DFT results

Mn diffusion along the Σ9 (221)[1-10] symmetric tilt grain boundary in fcc Cu
functional: RPBE
remark: the same calculation in r2SCAN missed its lab check
activation enthalpy of diffusion in the [11̄0] direction, including any defect formation enthalpy: 0.85 eV
activation enthalpy of diffusion in the [114̄] direction, including any defect formation enthalpy: 0.96 eV

CH₃CH₂CH₂ on W(110)
functional: RPBE//rev-vdW-DF2
remark: the same calculation in rev-vdW-DF2 missed its lab check
reaction energy of formation from gaseous CH₄ and gaseous H₂: 2.06 eV

amorphous Al2O3 with 7.2 OH per nm², N atom (bonded to 2 H and C, and to Al of the surface) of intact adsorbed tBuNH2, coverage 0.90 per nm²
functional: r²SCAN on r²SCAN+rVV10 geometries
remark: one small patch, and a learned potential made the glass; the surface is metastable, as it has a lower form
initial-state Bader charge of N (no core hole): -1.30 e
Q_Bader of N (final state, incl. core-hole charge): -1.31 e
adsorbate's uptake of Bader electrons in response to core ionisation (overstates the charge transfer): 0.11

NH₂/NH-terminated a-Si₃N₄ (4.3 NH₂ nm⁻², 4.3 NH nm⁻²), etch step (*N)2(*NH)Si(NH2) + HF(g) → (*N)2SiF(NH2)···*NH2 (HF adding across the Si-N back bond (to *NH)), at the Si that starts bonded to N at 1.71, N at 1.71, N at 1.81 and N at 1.85 Å, 1.16 nm² cell
functional: transition-state theory on r²SCAN+rVV10
remark: this method missed its lab check on barriers; a lower path may exist; its edge-sharing tetrahedra may be unusually reactive; one patch of a glass that a learned potential made; one site of one small amorphous model; the surface is metastable, as it has a lower form
log₁₀ of the barrier-crossing rate (s⁻¹ per free site) from the gas phase at 250 °C and 1 Torr: -5.7
log₁₀ of the barrier-crossing rate (s⁻¹ per free site) from the gas phase at 600 °C and 1 Torr: -2.6
log10(k/s⁻¹) for barrier crossing from the adsorbed state at 25 °C: -17.3
log10(k/s⁻¹) for barrier crossing from the adsorbed state at 250 °C: -4.7
log10(k/s⁻¹) for barrier crossing from the adsorbed state at 600 °C: 2.0